| Compound | Functional | Remark | Result |
|---|---|---|---|
| surface reaction Al(C2H5)3Cl* + Rh(CO)2* ⟶ Al(C2H5)2Cl* + Rh(C2H5)(CO)2* on the Al/Rh-terminated RhAl(110) slab | optB88-vdW//rev-vdW-DF2 | the same calculation in rev-vdW-DF2 missed its lab check; only an estimate, as no saddle converged | activation energy relative to the separately adsorbed reactants 0.52 eV |
| the gas-phase dissociative electron attachment e⁻ + SnMe2Et → SnMeEt⁻ + CH3 | B2GP-PLYP-D3(BJ)//ωB97X-D3(BJ) | not checked against measurements | 0 K thermochemical limit for the reaction 0.84 eV |